compound	symmetry	system	theory	energy of CO on one atom less that at its best other site, in the RPA [eV]
monoclinic Sc5ZrN6	C2/m	(111) surface plane	the study of adsorption in the RPA (on RPBE's orbitals and structures)	0.39
hexagonal HfBeSi	P63/mmc	(11-20) surface plane	the study of adsorption in the RPA (on RPBE's orbitals and structures)	0.17